{"compound": "SmZn3", "space_group": "Pnma", "method": "DFT (r2SCAN)", "free-carrier plasma energy without interband screening [eV]": 3.43, "lowest principal unscreened plasma frequency [eV]": 3.33, "position of the lowest plasmon resonance [eV]": 13.10, "localised surface plasmon Q factor (−ε1/ε2) for 633 nm light": 0.00, "percentage of solar radiation absorbed by an opaque slab [%]": 40, "luminous transmittance of a 10 nm thick film [%]": 22}